We ran DFT-r2SCAN on the recoil ejection of AlF from the surface of fluorinated α-Al2O3(0001), with 5.1 terminal F and 5.1 bridging F per nm² (kick along the outward normal to the group AlF as a whole, which has 2 Al-O and 1 Al-F bonds to the surface and whose Al lies 1.61 Å below the highest atom, 1.37 nm² cell at 0 K) and found that its avg. Bader charge (bonded O neighbors, pre-kick) is -1.63 e.
We ran DFT-r2SCAN on the recoil ejection of TiO from the surface of initially bare TiN(100), then modified (N replaced by 2 O: 1.4 per nm²) (kick along the outward normal to the group TiO as a whole, which has 4 Ti-N and 1 Ti-O bonds to the surface and whose Ti lies 1.65 Å below the highest atom, 0.71 nm² cell at 0 K) and found that its avg. Bader charge (bonded O neighbors, pre-kick) is -1.39 e.